1. Ca2GaTaO6 in C2/m: DFT-r2SCAN electron density of states mass 0.85 m_e, effective density of conduction states at 300 K 2e+19 per cm³, distance to the next conduction band 0.28 eV, hole mass 1.9 m_e, hole density of states mass 3.2 m_e, effective density of valence states at 300 K 1.5e+20 per cm³
2. Rb2Pt3S4 in Fmmm: r2SCAN+rVV10 field gradient Vzz (Rb) -2.91 ×10²¹ V/m², field gradient's asymmetry (Rb) 0.17, quadrupole coupling size (Rb) 9.39 MHz, highest NQR line (Rb) 4.72 MHz, field gradient Vzz (S) -3.93 ×10²¹ V/m², field gradient's asymmetry (S) 0.13
3. LaFeAl9 in P63/mmc: DFT-r2SCAN shear modulus 30.6 GPa, Young's modulus 82.3 GPa, Poisson ratio 0.35, density 3.78 g/cm³, hydrostatic bulk modulus 88.5 GPa, universal anisotropy index 3.7
4. Cs3KTh2S6 (cesium potassium thorium sulfide) in C2/m: r2SCAN+rVV10 mean electron effective mass 0.77 electron masses
5. Cu3WTe4 (copper tungsten telluride) in P-43m: r2SCAN+rVV10 mean Bader basin volume (Cu) 15.1 Å³, mean Bader basin volume (W) 18.4 Å³, mean Bader basin volume (Te) 33.5 Å³
6. Pt2AuGe4 (platinum gold germanide) in R-3m: DFT-r2SCAN states at the Fermi level 0.32 per eV per atom
7. intermetallic Sr6RhPd in C2/m: r2SCAN+rVV10 states at the Fermi level 0.56 per eV per atom
8. intermetallic Sr2MgBi2 in Cmc21: r2SCAN shifted to the HSE06 gap + spin-orbit coupling refractive index at long wavelengths 3.37, electronic permittivity 11.3, refractive index at 589 nm 4.13, birefringence at long wavelengths 0.027, birefringence at 589 nm 0.096, onset of direct absorption at 1 per μm 0.74 eV
9. Na4PdP2S8 in P-1: DFT-HSE06 calculated band gap 2.74 eV
10. intermetallic Sc5Co4Pd in P4/mmm: DFT-r2SCAN bulk modulus 103 GPa
11. Cs4InBr5 (cesium indium bromide) in I4: r2SCAN+rVV10 gap slope with pressure -97.5 meV/GPa, calculated gap slope with log volume 1.18 eV, calculated least direct gap slope with log volume 1.00 eV, hydrostatic bulk modulus 12.1 GPa
12. La7In3N2 (lanthanum indium nitride) in Cmmm: DFT-r2SCAN electrons per atom (filled shells, In 5p) 2.1, band centre from the Fermi level (filled shells, In 5p) -1.32 eV, electrons per atom (filled shells, N 2p) 3.9, band centre from the Fermi level (filled shells, N 2p) -3.16 eV